First-principles data

We ran r2SCAN on HSE06 geometries on a silver atom occupying a silicon lattice site in alpha-quartz silicon(IV) oxide (charge -2, spin 1/2, about C2 symmetry, nucleus: Si with 4 O at 1.56 to 1.65 Å, 3.16 Å from the atom with the most spin, mean of 2 alike) and found that its Voronoi spin population of the atom is 0.004 electrons.
We ran DD-PBE0 on HSE06 geometries on substitutional aluminum neighboring an interstitial carbon atom in elemental silicon (Si) (charge 0, spin 1/2, about C2v symmetry, nucleus: Si with 4 Si at 2.35 to 2.36 Å, 8.95 Å from the atom with the most spin, mean of 4 alike) and found that its Voronoi spin population of the atom is 0.003 electrons.
When an interstitial nitrogen atom in 4H-carborundum (4H polytype, charge +2, spin 1/2, about Cs symmetry, nucleus: Si with 4 C at 1.84 to 1.90 Å, 2.67 Å from the atom with the most spin) is calculated with HSE, the Voronoi spin population of the atom is 0.056 electrons, the s contribution to the site's PAW-sphere spin magnetisation is 0.004 electrons, the p-orbital spin population in the atom's PAW sphere is 0.036 electrons and the N_d↑ − N_d↓ in the atom's PAW sphere is 0.011 electrons.
When a cobalt atom occupying a hafnium lattice site in m-hafnium(IV) oxide (charge -2, spin 3/2, about C1 symmetry, nucleus: Hf with 7 O at 1.97 to 2.29 Å, 3.84 Å from the atom with the most spin) is calculated with PBEsol on HSE06 geometries, the Voronoi spin population of the atom is 0.007 electrons.